We ran r²SCAN+DMFT at 600 K with a fixed double counting, paramagnetic, with an assumed rate for phonons on D03 Fe3Si and found that its ρ (paramagnetic, DMFT, T = 600 K) is 168 μΩ cm and its DMFT thermopower in the paramagnetic state at 600 K is -16 μV K⁻¹.